ωB97X-D3(BJ) predicts that gaseous NbOCl⁺ (doublet, cation of: chlorooxoniobium) has a ZPE correction of 0.112 eV. RPBE//rev-vdW-DF2 gives C6H6(ad) → cyclo-CCHCHCHCHCH(ad) + H(ad) on rhodium (111) a transition-state energy relative to the adsorbed reactant of 1.21 eV and an ETS relative to the gas-phase reactant of 0.60 eV. scalar-relativistic r²SCAN predicts that a free pair of neutral cadmium atoms (lowest electronic state found, head-on collision, by centre-of-mass energy) (remark: not checked against measurements) has a distance of closest approach at 1000 eV of 0.714 Å and a distance of closest approach at 3000 eV of 0.516 Å. r²SCAN+rVV10 gives the band of the bend of OH bonded to Si (mixed with the motion of the slab's own bonds; the higher in wavenumber of 2 such; 2 modes per cell) at the reacting site before the step O-H* + SiMe3Cl → O-SiMe2Cl* + CH4 on SiO2(101) (α-cristobalite, 4.9 single silanols/nm²) (1.6 nm² cell) an assigned motion's contribution to the vibrational band of 70 %. HISS predicts that interstitial O in amorphous In-Ga-Zn oxide (In:Ga:Zn = 3:1:1) (at a site where it rests at charge 0 as a peroxide ion, with O bonded to In at 2.23 Å, In at 2.26 Å, and O bonded to In at 2.08 Å, Ga at 2.14 Å, Fermi level at the conduction band minimum, against ½O2) (remark: a learned potential made the glass; not checked against measurements, and a related check on crystals missed; one site in one model) has a formation energy of the defect in the 0 charge state of 0.45 eV and a formation energy of the defect in the -2 charge state of -0.85 eV. HSE06 on r²SCAN geometries gives an In atom (bonded to 6 O; 3.26 Å from the defect) at interstitial H (charge +1; as a hydroxyl; nearest metals In at 2.4 Å, Zn at 2.5 Å, In at 2.6 Å, Zn at 2.9 Å and In at 3.2 Å) in amorphous indium zinc oxide with an atomic In:Zn ratio of 5:1 (remark: such values missed their lab check, which had only other elements; a learned potential made the glass) a ¹¹⁵In NMR quadrupolar coupling parameter C_Q of -193 MHz. DD-RSH-CAM predicts that Gd on Ti's site in anatase TiO2 in I41/amd (remark: this charge state isn't settled) has a shortest Gd–O bond length, q = 0 of 2.16 Å, an off-center displacement of Gd (charge state 0) of 0.06 Å, a shortest Gd–O bond length, q = -1 of 2.16 Å and an off-center displacement of Gd (charge state -1) of 0.00 Å. r²SCAN+rVV10 gives Cu(110) slab, initially bare, with O surface coverage of 11.2 atoms per square nanometre (0.72 nm² cell) (remark: a rebuilt layer, which a real surface needn't reach; r2SCAN+rVV10's magnetism here may be an artefact) an average Bader charge on added O atoms coordinated to 4 Cu of -1.07 e and an average O–Cu bond length of added O bonded to 4 Cu of 1.960 Å.